According to r²SCAN+rVV10, Hf<sub>2</sub>NI<sub>2</sub> (space group P-3c1) has a total magnetic moment per atom of 0.00 μB/atom.
According to r2SCAN meta-GGA, Zr<sub>4</sub>Hg<sub>2</sub>C<sub>3</sub> (space group P-3m1) has an elastic shear modulus of 66 GPa and an elastic modulus of 170 GPa.
According to r2SCAN meta-GGA, the (211) surface of Hf (space group Im-3m) has a surface formation energy of 1.48 J/m2.
At the r²SCAN+rVV10 level, the (010) surface of Cd3ZnO4 (space group Pmn21) (remark: about 0.4 eV more on a face of like energy) shows an E<sub>vac</sub> − E<sub>VBM</sub> (semilocal DFT) of 5.74 eV and a semilocal electron affinity χ = E<sub>vac</sub> − E<sub>C</sub> of 5.52 eV.
According to r2SCAN meta-GGA, Sr<sub>3</sub>B<sub>2</sub>N<sub>4</sub> (space group Pm-3m) has a ρ<sub>calc</sub> of 3.81 g/cc, an energy above the convex hull of competing phases of 7 meV atom⁻¹ and an E<sub>coh</sub> per atom of 5.38 eV/atom. In experiments on Sr3B2N4 (α, cubic, Im-3m), the density is 3.8 g/cm³ (calculated from X-ray cell).
According to r²SCAN+rVV10, TeSeO4 (space group Pca21) has a ρ<sub>calc</sub> of 5.11 g/cc, an energy above the convex hull of competing phases of 32 meV atom⁻¹ and an E<sub>coh</sub> per atom of 3.68 eV/atom. Measurements on TeSeO4 (Cc) find a density of 4.927 g/cm³ (X-ray diffraction).
According to DFT (PBEsol), LiRh<sub>6</sub>In<sub>5</sub> (space group C2/m) has a mean atomic volume of 15.7 A^3/atom.
According to r2SCAN meta-GGA, Ca<sub>4</sub>Ga<sub>6</sub>O<sub>13</sub> (space group I-43m) has an E<sub>ST</sub>(h⁺) of 0.89 eV, a self-trapped hole (STH) level above E<sub>v</sub> of 1.96 eV and a STH level depth on oxygen of 1.96 eV.
According to r²SCAN+rVV10, Mn<sub>2</sub>Ga<sub>2</sub>S<sub>5</sub> (space group P-3m1) has a ΔE<sub>f</sub> of -0.94 eV/atom.
At the RPA, on RPBE's structures level, a (11-20)-oriented surface of Cu<sub>3</sub>Zn<sub>2</sub>Al (space group P-3m1) (sites: 1) shows a H adsorption energy (RPA) of -0.05 eV, a ΔE<sub>ads</sub> of CO at the RPA level of -0.38 eV and a RPA adsorption energy of H relative to that of CO of 0.33 eV.
At the HSE06 hybrid DFT level, HfNNbO3 (space group P2_1, no. 4) shows a calculated VBM–CBM gap of 3.74 eV.
At the r2SCAN meta-GGA level, InTiNbO<sub>5</sub> (space group Pnma) (NM calculation) shows a ρ<sub>calc</sub> of 4.87 g/cc and an E<sub>coh</sub> per atom of 6.12 eV/atom.